- A-type lanthanum oxide, V_O–Al_La center, charge -2, spin 1, on the O site with 4 La at a mean 2.39 Å, about C1 symmetry, nucleus: La with 7 O at 2.31 to 2.75 Å, 8.73 Å from the atom with the most spin: r2SCAN on HSE06 geometries (remark: hardly checked against measurements for such a metal; the ground state is unsure; probably depends on the cell's size; the orbital term is left out, and may be large; the isotropic part lacks core polarization) isotropic HFCC for lanthanum-139 12.5 MHz, anisotropic ¹³⁹La hyperfine coupling constant b (A∥ = a + 2b) -0.28 MHz
- monoclinic ZrO2 (P21/c), La on Zr's site next to N on O's site, charge -1, spin 1/2, on the O site with 4 Zr at a mean 2.21 Å, about C1 symmetry, nucleus: La with 6 O at 2.24 to 2.46 Å and 1 N at 2.44 Å, part of the defect, 2.44 Å from the atom with the most spin: HSE06 (remark: this charge is never the stable one; the isotropic part lacks core polarization) isotropic HFCC for lanthanum-139 163 MHz, anisotropic ¹³⁹La hyperfine coupling constant b (A∥ = a + 2b) 69.0 MHz